Crystal  Space group  Method  Result
Rb2PoI6  I4/m, no. 87  r2SCAN+rVV10  zz component of the Rb electric-field-gradient tensor in its principal axis system -1.68 ×10²¹ V/m²; asymmetry parameter of the electric field gradient at Rb 0.00; absolute value of eQV_zz/h at the rubidium nucleus 5.41 MHz; position of the highest-frequency peak in the rubidium NQR spectrum 2.71 MHz; zz component of the Po electric-field-gradient tensor in its principal axis system 7.28 ×10²¹ V/m²; asymmetry parameter of the electric field gradient at Po 0.00
Ga4Al3  C2/m, no. 12  r2SCAN meta-GGA  d_NN(Ga–Ga) 2.58 Å; shortest Ga–Al bond length 2.71 Å